{"formula": "bare Ru(0001) versus amorphous SiO2 with 4.1 OH per nm²", "case": "initial uptake of tricarbonyl(trimethylenemethane)ruthenium after the inhibitor benzenethiol (100 Pa; a layer with a one-molecule gap in each cell wherever it stays), precursor at 10 Pa", "xc": "transition-state theory on optB88-vdW//r²SCAN+rVV10 (no better than guessing on published processes)", "remark": "r2SCAN+rVV10 missed its lab check on sticking probabilities; first steps on ideal surfaces, not a film's selectivity; one patch of a glass that a learned potential made; the reference surface relaxed to a lower form; the slab has a lower form; this approach missed its lab check on selectivity; uptake on Ru(0001) may be too high", "log10 uptake rate on Ru(0001) minus log10 uptake rate on SiO2 at 150 °C": 4.6}